Calculated properties

rock-salt ZnO (Fm-3m), uniaxial strain ε = -1.5% along [001]; sX-LDA; calculated minimum direct band gap 3.804 eV [lab value: unstrained ZnO (wurtzite, P63mc): band gap 3.4 eV (300 K)]
rhombohedral Ag3SnF7 (R3m); r2SCANh; calculated minimum direct band gap 2.184 eV; median photon energy of the optical transitions 10.92 eV
tetragonal AgHg2GaTe4 (I-42m); HSE; calculated minimum direct band gap 0.551 eV; directionally averaged hole effective mass (harmonic mean) 0.152 m0
hexagonal Te2Se (P6_3mc), uniaxial strain ε = -1.5% along [0001]; TASK; calculated minimum direct band gap 0.961 eV